In5P3Sb2 in R3m by PBEsol -> elastic stiffness constant C44 21.83 GPa, ν_VRH 0.306, Vickers hardness H_V from an empirical formula 3.622 GPa, polycrystalline longitudinal elastic wave velocity v_l 4.051 km/s, polycrystalline transverse sound velocity 2.142 km/s, Debye temperature Θ_D from the average sound velocity 232.2 K
AgLaCu in #129, constrained to the MgLaCu lattice by r2SCAN -> mean nearest-neighbor separation 2.877 angstrom, mean bond length between the Ag site and its 8 nearest neighbours 2.874 angstrom
BaSr₂GaO in #123 by SOGGA -> density of electronic states g(E) within roughly 0.2 eV on either side of the Fermi level 0.782 states/eV per atom, VRH shear modulus G 25.19 GPa, Young's modulus (Voigt–Reuss–Hill average) 62.71 GPa, elastic stiffness constant C11 70.97 GPa, elastic stiffness constant C12 37.41 GPa, elastic stiffness constant C13 18.32 GPa
Mg₅Pt₃ in #65 by r2SCAN -> atomic volume 16.5 A^3/atom
CsAgOsO4 in I-4 by MACE-MPA-0 (machine-learned potential) -> heat of formation -1.07 eV/atom
BeZnTe₂ in #156 by PBEsol -> atomic volume 25.0 A^3/atom
TiAgCu₄ in #216 by PET-OMAD-S (machine-learned potential) (remark: without LO-TO splitting) -> ω_max(Γ) 369 cm^-1
Ti4AlC2S in P-6m2 by MACE-MPA-0 (machine-learned potential) -> heat of formation -1.01 eV/atom